Calculated properties

[rev-vdW-DF2] Ru(Me-amd)2(CO)2 adsorbed on Ru(0001), Me-amd: N,N'-dimethylacetamidinate: C-C bond length within the adsorbate = 1.50 Å, longest Ru-C bond length within the adsorbate = 2.06 Å, longest C-O bond length within the adsorbate = 1.27 Å
[rev-vdW-DF2] AlH(N,N′-dimethylacetamidinato) adsorbate on Al/Rh-terminated RhAl(110), Me-amd: N,N'-dimethylacetamidinate: C-C bond length within the adsorbate = 1.49 Å, Al-H bond length within the adsorbate = 1.99 Å
[rev-vdW-DF2] cyclo[CH2CH2CH2CH2CH2CH2] adsorbed on Ni(111): C-C bond length within the adsorbate = 1.53 Å
[rev-vdW-DF2] CH3CH(CH3)CH3 adspecies on the Si termination of tetragonal WSi2(112): C-C bond length within the adsorbate = 1.53 Å
[rev-vdW-DF2] CH3CH2CH2CH3 adsorbed on Rh(211): C-C bond length within the adsorbate = 1.52 Å
[rev-vdW-DF2] Sc(C2H5)I2(ads) on Al3Sc(111) with Al/Sc termination: C-C bond length within the adsorbate = 1.53 Å, longest Sc-I bond length within the adsorbate = 2.94 Å
[rev-vdW-DF2] Ir(Me-amd)(CO)2 adsorbed on Al/Ir-terminated IrAl(110), Me-amd: N,N'-dimethylacetamidinate: C-C bond length within the adsorbate = 1.50 Å, Ir-N bond length within the adsorbate = 2.25 Å, longest Ir-C bond length within the adsorbate = 2.06 Å, longest C-O bond length within the adsorbate = 1.19 Å
[rev-vdW-DF2] CH3CH(CH3)CH3* on Al-terminated Al3Ta(110): C-C bond length within the adsorbate = 1.53 Å
[rev-vdW-DF2] BH2N(C(CH3)(NCH3))(CH3)(ads) on Cu(111): C-C bond length within the adsorbate = 1.51 Å
[rev-vdW-DF2] C6H6(ads) on hex. MoSi2(10-11) (Si-term.): C-C bond length within the adsorbate = 1.40 Å
[rev-vdW-DF2] Ti(C2H5)(CH3)Cl2 adsorbed on Al-terminated Al3Ti(110): C-C bond length within the adsorbate = 1.54 Å, Ti-Cl bond length within the adsorbate = 2.46 Å
[rev-vdW-DF2] Al(Me-amd)(CH3) adsorbed on Al-terminated RuAl(100), Me-amd: N,N'-dimethylacetamidinate: C-C bond length within the adsorbate = 1.52 Å
[rev-vdW-DF2] Al(Me-amd)(CH3) adsorbed on Al-terminated θ-CuAl2(001) precovered with 8.2 N per nm², 1.46 nm² cell, Me-amd: N,N'-dimethylacetamidinate (remark: the surface itself rearranges; the search may have missed a lower arrangement of the layer; may include a further rebuilding of the surface): C-C bond length within the adsorbate = 1.54 Å